Computed values

[HISS] MgGd3O (magnesium gadolinium oxide) (R-3m, no. 166): magnetic moment = 0.00 μB per atom
[r2SCAN meta-GGA] ZrGeO4 (Cmmm, no. 65): electron effective mass = 0.40 m0
[vdW-DF3-opt2] BaAg2GaS4 (barium silver gallium sulfide) (I-42m, no. 121): D(E) averaged from about 0.2 eV below to about 0.2 eV above EF = 0.381 states/eV per atom
[HSE06 hybrid DFT] IrPd2Al4 intermetallic (Cmmm, no. 65): theoretical VBM–CBM gap = 0.00 eV
[DFT (PBEsol)] Cd4CsP2As (P4/mmm, no. 123), using the CsMg4P2As cell parameters (remark: without LO-TO splitting): maximum zone-center phonon frequency (no LO-TO splitting) = 260 cm⁻¹
[vdW-DF3-opt2] CuSnBi (P63mc): E_form = 0.09 eV atom⁻¹
[MACE-MPA-0 (machine-learned potential)] PdNiSn4 intermetallic (P4/mmm, no. 123) (remark: without LO-TO splitting): maximum zone-center phonon frequency (no LO-TO splitting) = 156 cm⁻¹
[PBEsol+DMFT] ZrTiTa2Ge2 (zirconium titanium tantalum germanide) (I4mm, no. 107): highest long-lived on-site d-electron moment in the paramagnetic (PM) phase = 0.067 Bohr magnetons, max. d-shell μ_inst = 1.620 Bohr magnetons, quasi-particle mass in units of the bare band mass = 1.060
[DFT (PBEsol)] KGaSe2 (potassium gallium selenide) (C2/c, no. 15), (001) biaxial strain, ε = +2.4%: static dielectric constant ε0 = 9.0
[r2SCAN meta-GGA] ordered W2Si0.25Ge0.75 (P422, no. 89): E_form = 0.23 eV atom⁻¹
[DFT-LDA] InAl3P4 (P3m1): minimum optical phonon frequency ω_min at the Γ point (imaginary modes negative) = 57.83 cm⁻¹
[r2SCAN meta-GGA] ScIr2CuB2 (scandium iridium copper boride) (Cmmm, no. 65): density = 11.52 g/cm^3, mean nearest-neighbor separation = 2.293 Å, lattice parameter along the a axis = 5.384 Å, unit-cell parameter b = 8.604 Å, lattice parameter c = 3.202 Å, avg. NN distance at the Cu site (4 neighbors) = 2.180 Å
[HSE06 hybrid DFT] ordered ZnSe0.75S0.25 (P-43m, no. 215): theoretical VBM–CBM gap = 2.60 eV
[DFT (PBEsol)] Sr3PbO4 (strontium lead oxide) (Pm-3m, no. 221): minimum optical phonon frequency ω_min at the Γ point (imaginary modes negative) = -141.6 cm⁻¹, mean clamped-ion dielectric constant = 6.121, directionally averaged long-wavelength refractive index = 2.474, optical anisotropy Δn (ne − no) = 0.000
[r2SCAN+rVV10] WTiS2Te2 (P-6m2, no. 187), uniaxial strain ε = -1% along [11-20]: magnetic moment = 0.04 μB per atom
[DFT (PBEsol)] Sc2ZnGeO6 (R3), +3.6% shear strain between [11-20] and [1-100]: elastic strain energy = 3.071 meV/atom, shear stress component = 2.520 GPa